Simulation summary

According to vdW-DF2, the SiCl₂ adsorption complex on clean Mo(110) (molecular adsorption, coverage 0.89 nm⁻²) (remark: at best metastable, as a reacted form is lower in r2SCAN+rVV10) has a shortest bond from adsorbate Si to surface Mo of 2.48 Å.
According to rev-vdW-DF2, SiI₂ surface species on a Mo₅Si₃(110) slab with silicon termination has a shortest Si–Mo bond length between adsorbate and surface of 2.50 Å and an I–Si bond length in the adsorbate of 2.51 Å.
According to rev-vdW-DF2, SiH₄ surface species on a Mo₃Si(110) slab with silicon termination has a shortest Si–Mo bond length between adsorbate and surface of 2.65 Å, a shortest silicon-silicon bond from adsorbate to surface of 2.76 Å, a shortest H–Mo bond length between adsorbate and surface of 1.83 Å and a r_max(Si–H), adsorbate-internal bonds of 1.70 Å.